Q: What does WC give for AlGaNAs (No. 160)?
A: The density of states within about 0.4 eV of the Fermi level is 0.154 states/eV per atom.

Task: estimate the PBE result for Ga_Cd in CdLi (No. 187) (1 in 18).
Answer: density of states within about 0.4 eV of the Fermi level 0.386 states/eV per atom

Q: What does PBE give for Nb5CN4 (I4/m)?
A: The density of states within about 0.4 eV of the Fermi level is 0.399 states/eV per atom.

Task: estimate the PBEsol result for a sheet of Cu4S3O (remark: doubtful: the average over energy may be far from the value at the Fermi level itself, and can even change the other way).
Answer: density of states within about 0.4 eV of the Fermi level 0.421 states/eV per atom

Task: estimate the RPBE result for Sb substituting for Mo in NbMoS2Se2 (P3m1) (1 in 4).
Answer: density of states within about 0.4 eV of the Fermi level 0.488 states/eV per atom

Q: What does LDA give for Bi_Sn in MoSnSe₄ (No. 187) (1 in 4)?
A: The density of states within about 0.4 eV of the Fermi level is 0.362 states/eV per atom.

Task: estimate the r2SCAN result for Oᵢ⁰ in MoN (No. 194) (under -0.8% of biaxial strain in the (0001) plane, 32-atom cell).
Answer: density of states within about 0.4 eV of the Fermi level 0.385 states/eV per atom

Task: estimate the PBEsol result for a neutral Ta-on-Hf antisite in HfTaNb2N4 (P3m1) (32-atom cell).
Answer: density of states within about 0.4 eV of the Fermi level 0.253 states/eV per atom

Q: What does r2SCAN give for NiCoTi₂Si₈ (No. 65)?
A: The density of states within about 0.4 eV of the Fermi level is 0.345 states/eV per atom.

Task: estimate the r2SCAN result for Al₄CuTi (No. 65).
Answer: density of states within about 0.4 eV of the Fermi level 0.410 states/eV per atom

Q: What does PBE give for Cu_Ni in Ni₂Fe₃Mn (No. 123) (25% Cu) (remark: doubtful)?
A: The density of states within about 0.4 eV of the Fermi level is 0.946 states/eV per atom, the spin polarisation near the Fermi level is -14.53 %, the net spin moment of the cell is 12.38 μB and the largest spin moment on one atom is 2.635 μB.

Q: What does r2SCAN give for a neutral Nb vacancy in Ta3NbC4 (I4/mmm) (32-atom cell)?
A: The density of states within about 0.4 eV of the Fermi level is 0.298 states/eV per atom.